Within r²SCAN+rVV10, a slab model of the orthorhombic Pca21 HfO₂ (100) surface (free-standing, 6 cation layers) (polar axis along c, under +3% biaxial strain, clean surfaces) (remark: not checked against measurements; it may have no barrier to the lower form; only metastable) is found to have an average bond distance in metal layer 1 counting inward from the surface (mean of top and bottom) of 2.039 Å, an average bond distance in metal layer 2 counting inward from the surface (mean of top and bottom) of 2.100 Å and an average bond distance in metal layer 3 counting inward from the surface (mean of top and bottom) of 2.131 Å. The band of the rock of CH3 bonded to N (mixed with the antisymmetric deformation of CH3 bonded to N; the highest in wavenumber of 4 such; one mode per cell) at the reacting site after the step N-H* + SiMe2(NMe2)2 → N-SiMe2(NMe2)* + HNMe2 on (0001) surface of β-Si₃N₄ bearing 6.0 NH₂ and 6.0 NH per square nanometer (cell area 1.5 nm²) was studied in r²SCAN+rVV10 (remark: such values missed their lab check in r2SCAN+rVV10; the product may have lower forms), where its harmonic frequency equals 1293 cm-1 and its harmonic wavenumber with deuterium substituted for hydrogen equals 1210 cm-1. Within PBE0-D3(BJ)//ωB97X-D3(BJ), gas-phase GeCl homolysis to Ge and Cl (remark: not checked against measurements; an atom's spin-orbit lowering may be too small) is found to have a bond cleavage energy at 0 K of 4.09 eV. wurtzite-structure ZnO with 25% of its cation sites occupied by Cd ((0001) layer biaxially strained by +1%, one Zn₃₆Cd₁₂O₄₈ quasirandom cell, no configurational averaging) was studied in r²SCAN+rVV10, where its mean net Bader charge of Zn equals 1.29 e, its mean net Bader charge of Cd equals 1.21 e and its mean net Bader charge of O equals -1.27 e. Arsenic incorporated on the nitrogen sublattice adjacent to hydrogen in an interstitial position in GaN (charge -1, Cs symmetry, local vibrational mode: the highest of 3, mainly a stretch of Ga-H) was studied in DFT (r2SCAN), where its harmonic frequency shift on replacing the defect's hydrogen with deuterium equals -536.1 cm-1 and its harmonic isotopic frequency ratio ω_H/ω_D (D substituted for the H atom of the defect) equals 1.401. B13C2 (R-3m) was studied in rev-vdW-DF2, where its minimum B-B distance equals 1.757 Å, its shortest B-C interatomic distance equals 1.442 Å and its minimum C-C distance equals 2.885 Å. The etch step (*O)2SiF2 + CF4(g) → (*O)SiF3 + *OCF3 (CF4 breaking the Si-O back bond) on hydroxylated α-quartz SiO₂(0001) (9.7 geminal silanols/nm²) (1.44 nm² surface cell) was studied in HSE06-D3(BJ)//r²SCAN+rVV10 with a CCSD(T) cluster correction (remark: r2SCAN+rVV10 missed its lab check on barriers; a lower path may exist), where its E_a (from the adsorbed state) equals 4.72 eV, its saddle-point energy relative to the separated-reactant asymptote equals 4.59 eV, its ΔE‡_rev equals 2.58 eV and its E_a,overall (largest value of later-state energy minus earlier-state energy) equals 4.72 eV. Within rev-vdW-DF2, a vacancy of S beside a vacancy of S across the layer in free-standing monolayer 2H-WS2 (remark: not checked against measurements) is found to have a complex binding energy for neutral defects (energy released on pairing) of 0.22 eV. Within LAK on r²SCAN geometries, an O atom (bonded to 2 In and 1 Ga; 3.07 Å from the defect) at an O vacancy holding one H (charge -1; as H on metal; the missing O was bonded to 2 In and 1 Zn; nearest metals In at 1.9 Å, Zn at 2.2 Å, In at 2.2 Å, Ga at 3.3 Å and Ga at 3.6 Å) in amorphous-phase InGaZnO₄ (remark: such values missed their lab check; a learned potential made the glass; it may ionize in a larger cell; metals trap two of the electrons, and in HSE06 such forms are almost never as stable as charge +1; includes a lasting rearrangement of the glass) is found to have a ¹⁷O quadrupolar coupling constant C_Q of 4.81 MHz. Gallium incorporated on the aluminum sublattice adjacent to the oxygen vacancy in alpha-Al₂O₃ (charge +2, atom: O with 1 Ga at 1.89 Å and 3 Al at 1.90 to 2.00 Å, 1.9 Å from the defect) was studied in r²SCAN ΔSCF (remark: such values missed their lab check), where its E_B(O 1s) − E_B(O 1s, perfect crystal) equals 1.10 eV, its O 1s initial-state CLS vs. defect-free bulk equals 1.47 eV and its final-state contribution to the O 1s core-level shift relative to the perfect crystal equals -0.37 eV. Within DFT (r2SCAN), a •N=Si2 center near the interface of Si₂N₂O on Si(001) (4.6 Å into the amorphous Si2N2O from interface 1, total charge 0, reaction: N• + H2 → N-H + H) (remark: one path at one site in one model; only H's modes are counted; not checked against measurements) is found to have a ΔE_ZPE‡ (forward, H) of -0.125 eV, a ΔZPE of the forward barrier for D of -0.088 eV, a ΔZPE‡_rev (H) of -0.069 eV, a ZPE correction to the reverse activation energy (D) of -0.049 eV, a ΔE_ZPE (reaction, H) of -0.056 eV and a ZPE correction to the reaction energy (D) of -0.039 eV. A surface Ni atom (bonded to 4 Si, and to In of the adsorbate; level with the adsorbate-free surface's top heavy atom) beside reacted InCl3 (split into In (on Ni) and 3 × Cl (on Si)) on pristine (010) facet of Pnma NiSi (smallest lattice constant b) (adsorption density 0.89 nm⁻²) was studied in RPBE ΔSCF on r²SCAN+rVV10 geometries (remark: its lab check passed, but had no case like this; the thin slab distorts; the surface is metastable, as it has a lower form; other products may be lower), where its ΔE_B(Ni 2p3/2) relative to the substrate line equals -0.53 eV. Within harmonic transition-state theory on optB88-vdW//rev-vdW-DF2, the reaction Ti(NH₂)Br* + H* → Ti(NH₂)* + HBr* on the N/Ti-terminated TiN(100) surface (remark: the same calculation in rev-vdW-DF2 missed its lab check on barriers; freeing the products takes more than this barrier; a lower minimum lies just before the saddle; a reactant or product has no intact minimum) is found to have a log10 of the forward reaction rate per site in s⁻¹ at unit coverages and 200 °C of -17.1, a log10 of the forward reaction rate per site in s⁻¹ at unit coverages and 300 °C of -11.8 and a log10 of the forward reaction rate per site in s⁻¹ at unit coverages and 400 °C of -8.0. Within rev-vdW-DF2, pseudomorphic Co on V(110) (remark: the same calculation in r2SCAN+rVV10 missed its lab check on wetting; a layer relaxed to another structure in this method) is found to have a differential formation energy per atom of monolayer 3 (reference: unstrained bulk metal) of 0.17 eV. O on C's site next to O on C's site in C (Fd-3m) (in its lowest form at each charge) was studied in DD-r²SCAN (remark: the spin is unsure), where its defect relaxation volume for q = 0 equals 6.0 Å³, its min. slope of formation energy vs. (001) biaxial tensile strain across orientational variants of the defect, charge 0 equals -449 meV/%, its maximum dE_f/dε over defect orientations for biaxial tensile strain in the (001) plane, charge state 0 equals -44 meV/%, its strain derivative of the defect formation energy for uniaxial stress along [110] (tensile strain positive), charge state 0, minimum over defect orientations equals -279 meV/% and its strain derivative of the defect formation energy for uniaxial stress along [110] (tensile strain positive), charge state 0, maximum over defect orientations equals 131 meV/%. Within r²SCAN+rVV10, the band of the wag of SiH2 bonded to two Si (one mode per cell) at the reacting site before the step H* + H* → H2(g) (with both atoms from the first of two neighbouring top atoms that aren't dimerised (SiH-H and GeH-H); each site atom also has an outer H) on H/Si(001)-(2×1) (cell area 2.4 nm²) (remark: not checked against measurements; this method's intensities are noisy on Si and Ge, and weak ones by twofold or more) is found to have an out-of-plane IR intensity per cell of 0.2 km/mol. the reaction Zn(C2H5)(hfac)* → Zn(C2H5)* + hfac* on Cu(111) (hfac: hexafluoroacetylacetonate) was studied in harmonic transition-state theory on r²SCAN+rVV10//rev-vdW-DF2 (remark: the same calculation in rev-vdW-DF2 missed its lab check on barriers), where its log10 k_f(200 °C) in s⁻¹ equals 10.0, its log10 k_f(300 °C) in s⁻¹ equals 10.5, its log10 k_f(400 °C) in s⁻¹ equals 10.8, its log₁₀(k_−1/s⁻¹), reverse step, per site with θ = 1 for each reacting adsorbate, T = 300 °C equals 11.5 and its log₁₀ of the surface reaction probability per collision from the gas phase at 300 °C equals 0.0. Within r²SCAN+rVV10//rev-vdW-DF2, the dissociation of adsorbed COOH into adsorbed CO₂ and H on Ru(0001) (remark: not checked against measurements) is found to have a ΔE_r (each adsorbed species calculated separately) of -0.25 eV. Within CCSD(T)//ωB97X-D3(BJ), the reaction POF(g) + e⁻ → PF(g) + O⁻(g) (remark: not checked against measurements) is found to have a thermodynamic threshold energy at 0 K of 5.62 eV. Within r²SCAN+rVV10, initially bare Ge(100), with buckled dimers (p(2×2)), after adsorbing 12.5 Br per nm² (1.28 nm² cell) (remark: a rebuilt layer, which a real surface needn't reach; from a provisional projection) is found to have a mean ICOHP of the intact Ge–Ge back bonds before modification, for surface Ge bonded to 1 Br of the added atoms of -4.83 eV and an ICOHP_avg,after of retained Ge–Ge back bonds for surface Ge coordinated by 1 added Br of -5.04 eV. Within optB88-vdW//rev-vdW-DF2, surface decomposition of TaBr₄* to TaBr₃* + Br* on the Si termination of TaSi₂(10-12) (remark: this method puts whole depositions too far uphill; the surface itself rearranges) is found to have a ΔE_r (each adsorbed species calculated separately) of -0.59 eV. Within hybrid DFT (HSE06), La on Zr's site in monoclinic ZrO2 (P21/c) (charge +2, spin 3/2, about C1 symmetry, nucleus: O with 3 Zr at 2.09 to 2.27 Å and 1 O at 2.31 Å, 5.33 Å from the atom with the most spin) (remark: a lower, rearranged state exists) is found to have a ¹⁷O principal hyperfine coupling constant (smallest in magnitude) of 3.84 MHz, a ¹⁷O principal hyperfine coupling constant (middle by magnitude) of 4.33 MHz, a ¹⁷O HFC principal value A_ii (greatest in magnitude) of -63.2 MHz and a core contribution to the ¹⁷O Fermi contact term of 19.4 MHz. Within ωB97X-D3(BJ), the gas-phase oxidative addition MoCp(CO)(NO) + Si2H6 → Mo(SiH3)2Cp(CO)(NO) is found to have a length of the reacting Si–Si bond in the second reactant of 2.33 Å, a MBO of the reacting Si–Si bond in reactant 2 of 0.95 and a Si Hirshfeld charge (reaction site, second reactant) of 0.2 e. Mg-substituted Pbca HfO₂ (antipolar orthorhombic), Mg/(all cations) = 3.12%, compensating O vacancy site fraction = 1.56% (σ = 0, single SQS configuration, Hf₃₁MgO₆₃) was studied in HSE06 on r²SCAN+rVV10 geometries (remark: not checked against measurements), where its energy relative to the polar orthorhombic Pca2_1 phase equals -10.4 meV per formula unit. An N atom (bonded to 1 H at 1.02 Å and 3 Ga at 1.90 to 1.94 Å; 1.0 Å into the GaN from the interface) in a stack of Si₃N₄/GaN(1-100) stack was studied in PBEsol ΔSCF on HSE06 geometries (remark: atoms' shifts narrowly missed their lab check; one small model of the interface), where its E_B − ⟨E_B⟩ for N 1s (average taken inside the GaN) equals 0.48 eV, its initial-state contribution to the N 1s core-level shift relative to the mean line inside the GaN equals -0.07 eV and its N 1s final-state shift vs. the mean BE inside the GaN layer equals 0.55 eV. Within rev-vdW-DF2, the reaction Mo(HN(CH3)2)(N(CH3)2)(NH2)* → Mo(N(CH3)2)(NH2)* + HN(CH3)2* on Mo/N-terminated β-Mo2N(001) (remark: this method puts whole depositions too far uphill) is found to have a ΔE_r (each adsorbed species calculated separately) of -0.21 eV. Interstitial gallium (Gaᵢ) diffusion in zircon-type HfSiO₄ (path: the lowest for long-range travel along one line, charge +3) was studied in hybrid DFT (HSE06) (remark: not checked against measurements), where its minimum eigenvalue of ΔP_ij = P_ij(saddle) − ⟨P_ij(ground state)⟩, averaged over orientations, P being the elastic dipole tensor (positive for expansion) equals -0.1 eV, its intermediate principal value of the saddle-point elastic dipole tensor relative to the orientation-averaged ground state (positive = expansive) equals 3.0 eV and its ΔP_max, largest principal elastic dipole of the transition state after subtracting the orientation-averaged ground-state dipole (positive for dilatation of the crystal) equals 3.4 eV. Within TASK, interstitial H near the interfaces of the HfO₂/SiO₂ stack on Si(110) (2.7 Å into the amorphous SiO2 from interface 3, the second interface of SiO2 with HfO2, bonded to 1 O at charge +1, bonded to 1 Hf at charge -1) (remark: one site in one model; its depth differs with its charge; the same calculation in HSE06 missed its lab check) is found to have a (+1/-1) charge transition level above the Si VBM of 0.69 eV. The F-H complex (off-center substitutional F at the Al site, interstitial H) in Al (Fm-3m, #225) (supercell of 108 sites, d(F–H) = 2.56 Å, no host neighbors in common, CN(F–Al) = 3, CN(H–Al) = 3) was studied in DFT (r2SCAN) (remark: not checked against measurements; may include binding to the vacancy beside F; the interaction reaches far, so further shells and periodic images may matter), where its E_bind (> 0 attractive, < 0 repulsive) equals 0.468 eV. Within rev-vdW-DF2, the detachment of one carbon atom from a C4* star to form CCC* and C* on Ir(111) (star-C4: three bare carbon atoms around a fourth) (remark: this method missed its lab check) is found to have an E_a from the adsorbed reactant of 0.74 eV. Within ωB97M-V//ωB97X-D3(BJ), gaseous RuBr2 (name: ruthenium dibromide) (remark: not checked against measurements) is found to have a vertical ionisation energy (VIE) of 9.90 eV, an EA_v of 2.82 eV, an EA (adiabatic) of 2.90 eV and a vertical detachment energy of the anion of 2.95 eV. Within r²SCAN+rVV10, MoCl5 adsorbed on a full inhibitor layer of pentanenitrile (bound by BuCN → C5H8N* + ½ H2; 2.6 per nm²) on Mo (110), bare (1.54 nm² supercell) (remark: not checked against measurements) is found to have an energy change on adsorption of the intact molecule (negative if bound) of -2.44 eV.